[DFT-LDA] Mn2OsSi in Pmmm, +1.2% biaxial strain in the (100) plane (remark: doubtful): net magnetization = 0.51 μB per atom
[DFT (PBEsol)] CrSi2 in I4/mmm: minimum optical phonon frequency ω_min at the Γ point (imaginary modes negative) = 314.9 cm-1
[SevenNet-l3i5 (machine-learned potential)] tetragonal V8Ir in #139: minimum optical phonon frequency ω_min at the Γ point (imaginary modes negative) = 82.70 cm-1
[HSE06 hybrid DFT] orthorhombic Ti2WAl5 in #47: atomic volume = 15.5 Å^3/atom
[HSEsol] hexagonal LaNi3Zn2 in #191: computed bandgap energy = 0.00 eV
[PET-MAD-S 1.6 (machine-learned potential)] Ga5N2PSbAs in Cm: minimum optical phonon frequency ω_min at the Γ point (imaginary modes negative) = 64.48 cm-1
[DFT (PBEsol)] IrRhCdAl in F-43m: incompressibility = 205 GPa
[r2SCAN meta-GGA] Cs2LiSbCl6 in Fm-3m: atomic volume = 28.9 Å^3/atom
[HSE06 hybrid DFT] trigonal GaAl2P2As in #156, +2.25% (0001) biaxial strain, out-of-plane dimension fixed: computed bandgap energy = 2.15 eV
[PBEsol+DMFT] tetragonal Co2TaSi2 in #139: largest persistent d-electron local moment in the paramagnet = 0.096 μB, largest instantaneous d-shell magnetic moment = 1.335 μB, quasiparticle mass enhancement = 1.213
[HSE06 hybrid DFT] AlB2-type MnB2: computed bandgap energy = 0.00 eV [experiment: band gap 0 eV (a metal, no gap)]
[WC] trigonal Sc5FeTe6 in #162: DOS near EF (about ±0.4 eV) = 0.773 states/eV per atom, near-EF spin polarization = -23.68 %, maximum site-projected spin moment = 2.634 μB
[HSE06 hybrid DFT] monoclinic In5PAs2Sb2 in #12: atomic volume = 24.5 Å^3/atom
[r2SCAN+rVV10] rhombohedral Re2GaC in #160: formation energy from the elements = 0.33 eV/atom
[DFT (PBEsol)] trigonal Cd2B in #164, lattice parameters set to Mg2B values (remark: without LO-TO splitting): maximum zone-center phonon frequency (no LO-TO splitting) = 566 cm-1
[DFT (PBEsol)] trigonal SrLaAg2Ge2 in #164 (remark: doubtful: it relaxed to a cell whose proportions differ from the given one's by over 8%): incompressibility = 60 GPa